Computed values

Calculations on a CuInP2S6-type monolayer of CuGaP2S6 in its polar form (the polar form is taken with its dipole pointing up, doped by two symmetric gates, carriers at 300 K, atoms held fixed, steps are vacuum above minus below, each extrapolated to the plane midway between the outermost atoms) with LDA (remark: not checked against measurements) yield an electrostatic potential step with 10×10¹³ holes per cm² of 453.0 mV, an electrostatic potential step with 3×10¹³ holes per cm² of 444.6 mV, an electrostatic potential step with 1×10¹³ holes per cm² of 439.3 mV, an electrostatic potential step with no carriers of 434.3 mV, an electrostatic potential step with 1×10¹³ electrons per cm² of 425.2 mV and an electrostatic potential step with 3×10¹³ electrons per cm² of 407.8 mV.